Calculated properties

When the reaction NH3(g) → NH2* + H* (dissociative adsorption) at two neighbouring atoms of a step's edge (bare Si and bare Si) on otherwise H-saturated Si(001)(2×1) containing SB steps without rebonding (4.73 nm² cell) is calculated with HSE06-D3(BJ)//r2SCAN+rVV10 (remark: not checked against measurements), the pre-reaction adsorption energy, negative when bound is -1.53 eV and the E(product) − E(separated reactants) is -2.44 eV.
We ran ωB97M-V//r2SCAN+rVV10 on the reaction O-AlMe(OiPr)* + H → O-AlMe* + iPrOH (ligand's removal by a hydrogen atom; following O-H* + AlMe2(OiPr) → O-AlMe(OiPr)* + CH4; the grafted Al is bonded to one O and one OH of the surface) on α-cristobalite SiO2(101) with single silanols (one OH per surface Si) at 4.9 per nm² (1.63 nm² cell) (remark: not checked against measurements) and found that its pre-reaction adsorption energy, negative when bound is 0.04 eV, its overall reaction energy, from separated reactants to separated products is 1.23 eV, its reaction energy to the adsorbed product state, referenced to the separated reactants, before desorption is 0.57 eV and its energy needed to release the adsorbed product into the gas phase is 0.65 eV.